Simulation summary

Calculations on FePd₇Be₈ (space group Fd3̄m) with DFT (r2SCAN) yield a net magnetization of 0.00 μB/atom. Calculations on B2O3 (space group P32) with the Bethe-Salpeter equation (on r²SCAN's bands) yield a BSE binding energy of the lowest singlet exciton of 1.076 eV, an energy of the first bright exciton relative to the lowest singlet exciton of 11 meV, an energy spacing from the lowest singlet exciton (S1) to the first nondark one of 0.000 meV and an exciton singlet–triplet splitting of 212.6 meV.